rev-vdW-DF2 gives orthorhombic AlB3N2As2 [Pmm2] a formation energy of -0.04 eV atom⁻¹.
LDA gives PdNiSn2 [P21/m] (remark: doubtful: it includes the strain energy of another functional's geometry) a formation energy of -0.41 eV atom⁻¹.
LDA gives monoclinic TiPtSe4 [C2/m] a formation energy of -0.70 eV atom⁻¹.
PBE+U gives olivine MgFeSiO4 a formation energy of -2.77 eV atom⁻¹.
LAK gives MgGe2O5 [P-1] (remark: doubtful: it includes the strain energy of another functional's geometry) a formation energy of -2.17 eV atom⁻¹.
PBE gives Ag2ClBr [Imma] a formation energy of -0.41 eV atom⁻¹.
MACE-MPA-0 (machine-learned potential) predicts that CdCu5O6 [P3m1] has a formation energy of -0.63 eV atom⁻¹.
TPSS gives GeSi2C2 [R3m] (remark: doubtful: it includes the strain energy of another functional's geometry) a formation energy of 0.57 eV atom⁻¹.